SOGGA run on AlB2-type zirconium diboride, +6.75% [11-20]/[1-100] shear strain finished: computed band gap = 0.0 eV
DFT-r2SCAN run on orthorhombic Cu2SnS2Se (Cmc2_1, #36) finished: computed band gap = 0.0 eV